DFT results

With HSE06 hybrid DFT, we obtain for cubic LiPbSb in F-43m, no. 216 a calculated band gap of 0.00 eV.
With HSE06 hybrid DFT, we obtain for tetragonal HfCuSi2 in P4/nmm, no. 129 (under biaxial strain of -2.4% in the (001) plane) a calculated band gap of 0.00 eV.
With GW (G₀W₀@r2SCAN), we obtain for orthorhombic Ca4SbCl5 in Immm, no. 71 a calculated band gap of 3.05 eV.
With HSE06 hybrid DFT, we obtain for cubic Li2CuBi in F-43m, no. 216 (remark: doubtful) a calculated band gap of 0.21 eV.